First-principles data

F segregant at the Σ11 (113)[1-10] STGB in fcc Ir (replacing Ir at the most compressed boundary site, coverage of one solute atom per 0.86 nm²) was studied in r2SCAN meta-GGA (remark: this method missed its lab check), where its energy change on moving the solute from a substitutional site in bulk Ir to the segregation site equals -0.23 eV.